First-principles data

Within SevenNet-l3i5+D3(BJ) (machine-learned potential), CdHg2Zn3O6 [Cm] is found to have an E_f of -0.94 eV per atom.
Within SevenNet-0 (machine-learned potential), tetragonal lead titanium oxide (remark: doubtful: it relaxed to a cell whose proportions differ from the given one's by over 8%) is found to have a relative total energy (I4/m phase taken as zero) of 5.65 meV per atom.